Computed values

At the r2SCAN meta-GGA level, the (110) surface plane of InPt2Sc2 (space group No. 127) (half a plane of In termination above Sc) shows an average surface stress (fxx + fyy)/2 (positive in tension) of 1.2 N/m.

According to r2SCAN meta-GGA, the (100) surface of Y6Co2Ga (space group Immm) (ending in Y over Y and Y2Co2Ga) has an average surface stress (fxx + fyy)/2 (positive in tension) of 0.4 N/m.

According to r2SCAN meta-GGA, the (01-12) surface plane of Ru4Zr3Sb (space group No. 166) (half a plane of Zr termination above 2 Ru) has an average surface stress (fxx + fyy)/2 (positive in tension) of 1.5 N/m.

At the r2SCAN meta-GGA level, the (31-3) surface plane of InPt (space group No. 12) (In termination above In and Pt5In) shows an average surface stress (fxx + fyy)/2 (positive in tension) of 1.7 N/m.

According to r2SCAN meta-GGA, the (010) surface plane of AuMg2Sr (space group No. 63) (Sr termination above 2 Mg) has an average surface stress (fxx + fyy)/2 (positive in tension) of 0.3 N/m.

At the r2SCAN meta-GGA level, the (001) surface plane of ZrHf4C4 (space group No. 87) (ZrHf4C4 termination above ZrHf4C4) shows an average surface stress (fxx + fyy)/2 (positive in tension) of 3.4 N/m.

At the r²SCAN+U level, the (011) surface plane of trimanganese bis(orthophosphate) (space group No. 14) (half a plane of O termination above Mn, half a plane of O and P) shows an average surface stress (fxx + fyy)/2 (positive in tension) of 0.5 N/m.

At the r2SCAN meta-GGA level, the (010) surface plane of Nb7La8O22 (space group No. 37) (NbO2 termination above La2O2) shows an average surface stress (fxx + fyy)/2 (positive in tension) of 0.0 N/m.